First-principles data

formula & space group & method & first-shell Ni bond distance (max.) [Å] \\
\hline
NiB (nickel monoboride) & No. 63 & DFT (PBEsol) & 2.151 \\